Computed values

elementary step RuCl2(CO)3* → RuCl(CO)3* + Cl* on the Al-terminated (100) surface of RuAl at a preadsorbed Al coverage of 14.9 nm⁻², 1.07 nm² surface supercell | rev-vdW-DF2 (remark: the layer is metastable; a lower path, on which other bonds change too, may exist) | Ru-Cl distance in the transition state (breaking bond) 4.23 Å | magnitude of the transition state's imaginary frequency (rigid slab) 71 cm-1 | net Bader charge on the adsorbate in the transition state -7.64 e | zero-point correction to the forward barrier -0.02 eV